DFT results

Task: estimate the HSE06 result for YSiGe (P6/mmm, No. 191) (m/n superlattice, m = 2, n = 2).
Answer: ΔHf -0.50 eV/atom